Simulation summary

| Formula | System | Functional | Remark | Activation energy for diffusion along [11-1] (formation + migration), stoichiometric crystal at 300 °C [eV] | Effective diffusion barrier across [11-1], formation energy plus migration barrier, stoichiometric crystal at 300 °C [eV] |
|---|---|---|---|---|---|
| Mo atom adsorbed on Si-terminated MoSi2(112) (C11b phase) | surface atoms displaced to the lowest-energy structure found in the as-cut cell | DFT-r2SCAN | this method missed its lab check on pure metals' adatoms; a lower path may exist; may depend on the cell's size; uses lower magnetic states in which it wasn't relaxed; this form of the face wouldn't be stable in equilibrium; may not be converged with the cell's size | 3.78 | 3.88 |